Crystal  System  Functional  Remark  Result
β-trisilicon tetranitride  vacant N site (Va_N), charge 0, spin 1/2, on the N site with 3 Si at a mean 1.73 Å, about Cs symmetry, nucleus: N with 3 Si at 1.73 Å, 4.37 Å from the atom with the most spin, mean of 2 alike  HSE06  -  a_iso(¹⁴N) 2.15 MHz; ¹⁴N anisotropic hyperfine constant b (A∥ = a + 2b) 0.26 MHz; ¹⁴N nuclear quadrupole coupling constant -2.35 MHz; η 0.11; spin density integrated over the atom's Voronoi cell 0.005 electrons; PAW-sphere s spin population of the atom 0.001 electrons
a-Al2O3 (7.2 OH/nm²)  reaction O-H* + WCl5 → O-WCl4* + HCl at a full inhibitor layer of acetylacetone (enol) (bound by Hacac + OH* → C5H7O2* + H2O; 3.6 per nm²), less one molecule per cell,, surface cell area 1.11 nm²  r2SCAN+rVV10  one patch of a glass that a learned potential made; the slab has a lower form  Bader charge of the reacting O atom at the transition state -1.03 e; Bader charge of the reacting H atom at the transition state 0.55 e; Bader charge of the reacting W atom at the transition state 2.38 e; Bader charge of the reacting Cl atom at the transition state -0.63 e
InGaZnO4 (amorphous, quench rate = 270 K/ps)  O atom (bonded to 2 In and 1 Zn; 2.85 Å from the defect) at interstitial H (charge +1; as a hydroxyl; nearest metals Zn at 2.6 Å, Zn at 2.6 Å, Zn at 2.7 Å, In at 2.9 Å and Ga at 3.1 Å)  HSE06 on r2SCAN geometries  such values missed their lab check; a learned potential made the glass  C_Q(¹⁷O) 4.74 MHz
initially bare CoSi2(111), ending in a Si-Co-Si trilayer, after adsorbing 8.2 F per nm²  reaction 1/2 F2(g) → F(surface), 1.10 nm² supercell  RPBE//r2SCAN+rVV10  not checked against measurements  average reaction energy from zero to this coverage -3.84 eV; avg. reaction energy, initial coverage 3.6 nm⁻², final coverage as stated -4.09 eV